Computed values

Within r²SCAN, CuBe2GaS4 in I-42m is found to have a size of the Be NMR quadrupolar coupling CQ of 0.133 MHz, a highest nuclear quadrupole resonance frequency of beryllium of 0.067 MHz, a zz component of the Ga electric-field-gradient tensor in its principal axis system of -2.89 ×10²¹ V/m², a (Vxx − Vyy)/Vzz at the Ga site of 0.00, a size of the Ga NMR quadrupolar coupling CQ of 12.0 MHz and a highest nuclear quadrupole resonance frequency of gallium of 5.98 MHz.
Within r2SCAN+rVV10, C11H10Br2O3 in P2_1, monoclinic is found to have a 2p-projected electron count per C site in the occupied bands of 2.7, an occupied C 2p band center relative to the valence band maximum of -5.01 eV, a 1s-projected electron count per H site in the occupied bands of 0.7, an occupied H 1s band center relative to the valence band maximum of -5.16 eV, a 2p-projected electron count per O site in the occupied bands of 4.6 and an occupied O 2p band center relative to the valence band maximum of -3.82 eV.
RhPt2Cu8 in C2/m was studied in r²SCAN, where its maximum ρλ over the transport axes equals 19.8 ×10⁻¹⁶ Ω m².
Within r²SCAN, skutterudite Fe4CaP12 is found to have a magnetic moment at the Ca site of -0.04 Bohr magnetons and a magnetic moment at the Fe site of 0.42 Bohr magnetons.
Ag6Mg2Ca3 in Im-3m, cubic was studied in r²SCAN, where its plasma energy ħω_p equals 4.35 eV, its root-mean-square Fermi velocity equals 6.03 ×10⁵ m/s and its λ × ρ0 equals 16.9 ×10⁻¹⁶ Ω m².
Zn3Ag8La3 in C2/m, monoclinic was studied in r²SCAN, where its plasma energy ħω_p equals 3.32 eV, its root-mean-square Fermi velocity equals 3.92 ×10⁵ m/s, its λ × ρ0 equals 19.3 ×10⁻¹⁶ Ω m², its minimum unscreened plasma frequency equals 3.08 eV, its maximum Drude plasma frequency equals 3.62 eV and its ρ0λ along the best axis equals 16.8 ×10⁻¹⁶ Ω m².
Within r²SCAN, Ni7Nb2 in C2/m, monoclinic is found to have a first-neighbor distance r(Ni–Ni) of 2.27 Å and a minimum Nb–Ni interatomic distance of 2.63 Å.
Within r²SCAN, AlCuHf in P-6m2, hexagonal is found to have a Hf 5d partial density of states at the Fermi level per eV per Hf atom of 0.92, a Cu 3d partial density of states at the Fermi level per eV per Cu atom of 0.12 and an Al 3p partial density of states at the Fermi level per eV per Al atom of 0.21.
PtMnCuS4 in Imma, orthorhombic was studied in r²SCAN, where its density of states at the Fermi energy equals 0.082 per eV per atom.
Li3MnVP2O8F2 in P-1, triclinic was studied in HSE06, where its calculated min. direct gap equals 2.75 eV.
Within r²SCAN, Ir6WNb in P4/mmm, tetragonal is found to have a ΔEf of -0.50 eV atom⁻¹.
Within r²SCAN, MnVGe in Pnma, orthorhombic is found to have a slope of ln(magnetic moment) vs. ln(volume) of 2.26 and a bulk modulus of elasticity of 88.7 GPa.
TiPtSi in Pnma was studied in r²SCAN, where its solar absorptance αs (opaque) equals 45 %, its visible light transmission (VLT) through a 10 nm film equals 22 %, its width of the hyperbolic region equals 0.00 eV and its mean imaginary dielectric constant ε₂ due to interband transitions at wavelengths of 800 to 2500 nm equals 34.
Within r²SCAN, SnPt6La2Si in Pmmn, orthorhombic is found to have a maximum ρλ over the transport axes of 21.8 ×10⁻¹⁶ Ω m².
CdZnTeSe in Cc was studied in r2SCAN+rVV10, where its zz component of the Cd electric-field-gradient tensor in its principal axis system equals 1.89 ×10²¹ V/m², its (Vxx − Vyy)/Vzz at the Cd site equals 0.36, its zz component of the Zn electric-field-gradient tensor in its principal axis system equals -0.97 ×10²¹ V/m², its (Vxx − Vyy)/Vzz at the Zn site equals 0.32, its size of the Zn NMR quadrupolar coupling CQ equals 2.86 MHz and its highest nuclear quadrupole resonance frequency of zinc equals 0.841 MHz.
Within r2SCAN+U, CaW2O9P2 in Pnma, orthorhombic is found to have a magnetic moment of 0.00 μB/atom.
Within r²SCAN, Bi2PtPd4 in C2/m, monoclinic is found to have a density of states at the Fermi energy including spin-orbit interaction of 0.41 per eV per atom.
Within r²SCAN, Hf4CuN3 in R-3m, rhombohedral is found to have a λ at the reflectance dip of 520 nm and a R at the reflectance dip of 55 %.
Tl2ZnMg3Y2Gd in Amm2, orthorhombic was studied in r²SCAN, where its 5d-projected electron count per Gd site in the occupied bands equals 2.3, its occupied Gd 5d band center relative to the Fermi level equals -1.53 eV, its 4f-projected electron count per Gd site in the occupied bands equals 7.0, its occupied Gd 4f band center relative to the Fermi level equals -5.63 eV, its 4d-projected electron count per Y site in the occupied bands equals 2.2 and its occupied Y 4d band center relative to the Fermi level equals -1.49 eV.
Within r²SCAN, Zr2HfP2 in P4/mbm, tetragonal is found to have a density of states at the Fermi energy of 0.26 per eV per atom.
Within r²SCAN, Sn2Pd4MgLi in R-3m, rhombohedral is found to have an imaginary part of the interband dielectric function at 3 eV of 5.2 and an imaginary part of the interband dielectric function at 5 eV of 5.8.
half-Heusler CoHfAs was studied in HSE06, where its calculated min. direct gap equals 2.35 eV, its calculated Eg (with SOC) equals 1.75 eV and its calculated smallest direct gap including spin–orbit coupling (SOC) equals 2.32 eV.
Within r²SCAN, In4RuY in Pmma, orthorhombic is found to have a 4d-projected electron count per Y site in the occupied bands of 2.0, an occupied Y 4d band center relative to the Fermi level of -2.16 eV, a 4d-projected electron count per Ru site in the occupied bands of 7.6, an occupied Ru 4d band center relative to the Fermi level of -1.90 eV, a 5s-projected electron count per In site in the occupied bands of 1.0 and an occupied In 5s band center relative to the Fermi level of -5.84 eV.
Within r²SCAN, InMgCsF6 in Imma, orthorhombic is found to have a ΔEf of -3.25 eV atom⁻¹.
Within r²SCAN, MgHfAgAu in F-43m is found to have a plasma energy ħω_p of 4.96 eV, a root-mean-square Fermi velocity of 6.50 ×10⁵ m/s and a λ × ρ0 of 13.6 ×10⁻¹⁶ Ω m².
Al12Pt7Ba2 in P-6, hexagonal was studied in r²SCAN, where its density of states at the Fermi energy equals 0.37 per eV per atom.
Within r²SCAN, AlGd2 in Pnma, orthorhombic is found to have a slope of ln(magnetic moment) vs. ln(volume) of 0.01 and a bulk modulus of elasticity of 51.4 GPa.
Within r2SCAN+U+rVV10, K2CoBr6 in R-3m is found to have an imaginary part of the interband dielectric function at 3 eV of 4.2 and an imaginary part of the interband dielectric function at 5 eV of 1.4.
Within r²SCAN, SnGaNi2La in P4/nmm, tetragonal is found to have an avg. Bader vol. (La) of 21.8 Å³, an avg. Bader vol. (Ni) of 16.5 Å³, an avg. Bader vol. (Ga) of 17.2 Å³ and an avg. Bader vol. (Sn) of 22.7 Å³.
Ga8Rh3Tm3 in Immm, orthorhombic was studied in r²SCAN, where its 450 nm reflectance equals 50 %, its 550 nm reflectance equals 52 %, its 633 nm reflectance equals 53 % and its 650 nm reflectance equals 52 %.
Within r2SCAN+rVV10, AuAgTe in C2/m, monoclinic is found to have a ΔEf of -0.06 eV atom⁻¹.
ZnNaKH4 in P2_1/m, monoclinic was studied in r²SCAN, where its mean net atomic charge of K from Bader analysis equals 0.82 e, its mean net atomic charge of Na from Bader analysis equals 0.86 e, its mean net atomic charge of Zn from Bader analysis equals 0.54 e and its mean net atomic charge of H from Bader analysis equals -0.56 e.